formula  system  theory  remark  result
the reaction MoH2Cp2* → MoHCp2* + H* on Mo(321) precovered with 10.8 H per nm²  1.67 nm² cell  optB88-vdW//rev-vdW-DF2  the same calculation in rev-vdW-DF2 missed its lab check on clean surfaces' barriers  energy of the transition state relative to the gas-phase reactant -2.57 eV; energy of the transition state less that on the clean surface, both relative to the gas 1.58 eV
reaction CH3CH2I* → C2H5* + I* on Ru(0001) precovered with 4.9 C2H5 per nm²  surface cell area 1.02 nm²  optB88-vdW//rev-vdW-DF2  the same calculation in rev-vdW-DF2 missed its lab check on clean surfaces' barriers; the layer has a lower arrangement that the search missed; the program warned about an electronic state; the search may have missed a lower arrangement of the layer; any barrier to entering the layer is left out  energy of the transition state relative to the gas-phase reactant -0.53 eV